Simulation summary

an adatom of Sb on free-standing monolayer 1T-PtS2; rev-vdW-DF2 (remark: such values missed their lab check); (0/−) defect level above the top of the valence band 1.11 eV; (0/−) defect level below the bottom of the conduction band 0.65 eV; ε(0/-1) vs. vacuum -5.45 eV
amorphous phase of InGaZnO4 (3 K/ps quench), In atom (bonded to 4 O; to 5 O without the defect; 2.29 Å from the defect) at an O vacancy (charge +2; the missing O was bonded to 3 In; nearest metals In at 2.2 Å, In at 2.3 Å, In at 2.4 Å, Zn at 2.8 Å and Ga at 3.4 Å); LAK on r2SCAN geometries (remark: such values missed their lab check, which had only other elements; a learned potential made the glass; includes a lasting rearrangement of the glass; the sign means little, as η is near 1); ¹¹⁵In C_Q 187 MHz